At the DFT (PBEsol) level, the (110) surface of PtAl (P4/mmm) (13.7 Å film) shows an electron work function of 4.92 eV.